CrO5V [#62] by r2SCAN+U -> upper limit of the phonon spectrum 1023 1/cm, mean phonon frequency 421 1/cm, first-moment Debye temperature 808 K, largest gap in the phonon spectrum 357 1/cm, zero-point energy 78.4 meV atom⁻¹, isochoric specific heat capacity (298 K) 0.678 J/g·K
FGeSr [#166] by DFT (r2SCAN) -> upper limit of the phonon spectrum 348 1/cm, highest zone-centre LO frequency 347 1/cm, mean phonon frequency 173 1/cm, first-moment Debye temperature 332 K, largest gap in the phonon spectrum 0 1/cm, zero-point energy 32.2 meV atom⁻¹
MgPS2Se [#12] by r2SCAN+rVV10 -> upper limit of the phonon spectrum 601 1/cm, highest zone-centre LO frequency 594 1/cm, mean phonon frequency 256 1/cm, first-moment Debye temperature 491 K, largest gap in the phonon spectrum 84 1/cm, zero-point energy 47.6 meV atom⁻¹
cobalt hydrogencyanamide [#58] by DFT (r2SCAN) -> upper limit of the phonon spectrum 3460 1/cm, highest zone-centre LO frequency 3460 1/cm, mean phonon frequency 836 1/cm, first-moment Debye temperature 1604 K, largest gap in the phonon spectrum 1151 1/cm, zero-point energy 155.5 meV atom⁻¹
BiMnO5P [#2] by r2SCAN+U -> upper limit of the phonon spectrum 1098 1/cm, highest zone-centre LO frequency 1098 1/cm, mean phonon frequency 410 1/cm, first-moment Debye temperature 786 K, largest gap in the phonon spectrum 325 1/cm, zero-point energy 76.2 meV atom⁻¹
Ag2O8Sr5 [#139] by DFT (r2SCAN) -> upper limit of the phonon spectrum 612 1/cm, highest zone-centre LO frequency 601 1/cm, mean phonon frequency 266 1/cm, first-moment Debye temperature 511 K, largest gap in the phonon spectrum 0 1/cm, zero-point energy 49.5 meV atom⁻¹
CrGeO5Y [#55] by r2SCAN+U -> upper limit of the phonon spectrum 872 1/cm, highest zone-centre LO frequency 870 1/cm, mean phonon frequency 401 1/cm, first-moment Debye temperature 769 K, largest gap in the phonon spectrum 76 1/cm, zero-point energy 74.5 meV atom⁻¹
CoCrGaO4 [#91] by r2SCAN+U -> upper limit of the phonon spectrum 693 1/cm, mean phonon frequency 386 1/cm, first-moment Debye temperature 741 K, largest gap in the phonon spectrum 0 1/cm, zero-point energy 71.9 meV atom⁻¹, isochoric specific heat capacity (298 K) 0.528 J/g·K
Ge3O4 [#55] by DFT (r2SCAN) -> upper limit of the phonon spectrum 700 1/cm, mean phonon frequency 343 1/cm, first-moment Debye temperature 659 K, largest gap in the phonon spectrum 0 1/cm, zero-point energy 63.9 meV atom⁻¹, isochoric specific heat capacity (298 K) 0.482 J/g·K
Gd6NiTe2 [#189] by r2SCAN+rVV10 -> upper limit of the phonon spectrum 169 1/cm, mean phonon frequency 95 1/cm, first-moment Debye temperature 183 K, largest gap in the phonon spectrum 6 1/cm, zero-point energy 17.7 meV atom⁻¹, isochoric specific heat capacity (298 K) 0.175 J/g·K
AsS4Y [#2] by r2SCAN+rVV10 -> upper limit of the phonon spectrum 466 1/cm, highest zone-centre LO frequency 466 1/cm, mean phonon frequency 220 1/cm, first-moment Debye temperature 422 K, largest gap in the phonon spectrum 69 1/cm, zero-point energy 40.9 meV atom⁻¹
Mg3PtO2(BO3)2 [C2/m] by DFT (r2SCAN) -> upper limit of the phonon spectrum 1549 1/cm, highest zone-centre LO frequency 1501 1/cm, mean phonon frequency 512 1/cm, first-moment Debye temperature 983 K, largest gap in the phonon spectrum 169 1/cm, zero-point energy 95.3 meV atom⁻¹
HoLiO2 [#14] by DFT (r2SCAN) -> upper limit of the phonon spectrum 707 1/cm, highest zone-centre LO frequency 707 1/cm, mean phonon frequency 335 1/cm, first-moment Debye temperature 643 K, largest gap in the phonon spectrum 0 1/cm, zero-point energy 62.4 meV atom⁻¹
Ag2S3Se [#9] by DFT (r2SCAN) -> upper limit of the phonon spectrum 390 1/cm, highest zone-centre LO frequency 390 1/cm, mean phonon frequency 160 1/cm, first-moment Debye temperature 308 K, largest gap in the phonon spectrum 41 1/cm, zero-point energy 29.8 meV atom⁻¹
mullite-type Al2Bi2Ga2O9 by DFT (r2SCAN) -> upper limit of the phonon spectrum 947 1/cm, highest zone-centre LO frequency 947 1/cm, mean phonon frequency 384 1/cm, first-moment Debye temperature 737 K, largest gap in the phonon spectrum 76 1/cm, zero-point energy 71.5 meV atom⁻¹
BiAsS3 [Pnma] by r2SCAN+rVV10 -> upper limit of the phonon spectrum 339 1/cm, highest zone-centre LO frequency 339 1/cm, mean phonon frequency 167 1/cm, first-moment Debye temperature 320 K, largest gap in the phonon spectrum 0 1/cm, zero-point energy 31.0 meV atom⁻¹